First-principles data

tetragonal ZrZn2Sb [I-4m2] | DFT-r2SCAN | bulk modulus: 101 GPa
monoclinic Zr3Ni2Rh2As4 [Pm] | DFT-r2SCAN | elastic stiffness C44: 74.3 GPa | elastic stiffness C55: 55.0 GPa | elastic stiffness C66: 73.5 GPa | elastic stiffness C15: -10.4 GPa | elastic stiffness C25: 4.5 GPa | elastic stiffness C35: -17.1 GPa